{"compound": "the reaction MoH2Cp2* → MoH2(Cp)* + (Cp)* on Si-terminated tetragonal MoSi2(112) precovered with 4.8 CH3 per nm²", "system": "1.65 nm² cell", "method": "rev-vdW-DF2", "remark": "the surface itself rearranges; the layer rearranges into a higher form than its reference, and a lower one may exist; DFT didn't follow the whole path", "Mo-C distance in the transition state (breaking bond) [Å]": 3.32, "magnitude of the transition state's imaginary frequency (rigid slab) [cm-1]": 70, "net Bader charge on the adsorbate in the transition state [e]": -0.26, "zero-point correction to the forward barrier [eV]": -0.08}
{"compound": "reaction MoH2Cp2* → MoH2(Cp)* + (Cp)* on Mo(321) precovered with 1.8 (Cp) per nm²", "system": "slab area 1.67 × 10⁻¹⁴ cm² per cell", "method": "rev-vdW-DF2", "remark": "the barrier may be far too high, as the path may not begin at the reactant's lowest pose", "Mo-C distance in the transition state (breaking bond) [Å]": 2.79, "magnitude of the transition state's imaginary frequency (rigid slab) [cm-1]": 149, "net Bader charge on the adsorbate in the transition state [e]": -1.15, "zero-point correction to the forward barrier [eV]": 0.10}